Calculated properties

When Al-site Mn in rhombohedral lanthanum aluminate (net spin moment: 3 μB for charge +1, 4 μB for charge 0) is calculated with DFT-r2SCAN, the mass-weighted displacement ΔQ between the charge states (+1/0) is 2.45 amu^½ Å and the largest displacement of an atom between the charge states (+1/0) is 0.18 Å.
We ran DFT-HSE06 on Au on Si's site next to interstitial Li in diamond cubic Si [Fd-3m] (net spin 2 μB at charge 0 and 1 μB at charge -1) (remark: the spin is unsure) and found that its mass-weighted displacement ΔQ between the charge states (0/-1) is 1.74 amu^½ Å and its largest displacement of an atom between the charge states (0/-1) is 0.08 Å.
We ran HISS on N on B's site in BN [F-43m] (net spin 1 μB at charge +1 and 0 μB at charge 0) and found that its mass-weighted displacement ΔQ between the charge states (+1/0) is 0.98 amu^½ Å and its largest displacement of an atom between the charge states (+1/0) is 0.23 Å.
When a Ge vacancy near the SiO₂/Si₀.₅Ge₀.₅(001) interface (Si₀.₅Ge₀.₅ strained to Si) (depth in Si₀.₅Ge₀.₅ = 2.0 Å relative to interface 2, first-shell neighbours 1×Ge, 3×Si) is calculated with DFT-HSE06 (remark: one site in one model; one charge is only metastable; the defect moves or rebonds away from this site; includes a wider rearrangement of the stack; its rebonding leaves an atom further out short of a bond; not converged with the cell's size; this method missed its lab check; includes rebonding), the mass-weighted displacement ΔQ between the charge states (0/-3) is 32.3 amu^½ Å.
When O-site N in theta-alumina (3-fold Al-coordinated O site, mean distance 1.79 Å, total magnetic moment 1 μB for q = 0 and 0 μB for q = -1, metastable configuration for q = -1) is calculated with DFT-HSE06, the mass-weighted displacement ΔQ between the charge states (0/-1) is 1.34 amu^½ Å and the largest displacement of an atom between the charge states (0/-1) is 0.15 Å.
We ran DD-r²SCAN on a complex of O in an interstitial position and Si-site P in beta-silicon nitride [P6₃/m] (net spin moment: 1 μB for charge 0, 0 μB for charge -1) (remark: it has rearranged away from the named sites) and found that its mass-weighted displacement ΔQ between the charge states (0/-1) is 1.10 amu^½ Å and its largest displacement of an atom between the charge states (0/-1) is 0.12 Å.
We ran HISS on In on Ga's site next to a vacancy of Ga in wurtzite GaN [P63mc] (net spin 1 μB at charge -2 and 0 μB at charge -3) and found that its mass-weighted displacement ΔQ between the charge states (-2/-3) is 1.72 amu^½ Å and its largest displacement of an atom between the charge states (-2/-3) is 0.09 Å.
When Hf-site Au in HfZrO₄ (HZO) [Pc] (net spin moment: 0 μB for charge -3, 1 μB for charge -4) is calculated with DFT-HSE06 (remark: it has rearranged away from the named sites; one charge is never the lowest (negative U)), the mass-weighted displacement ΔQ between the charge states (-3/-4) is 7.83 amu^½ Å and the largest displacement of an atom between the charge states (-3/-4) is 0.58 Å.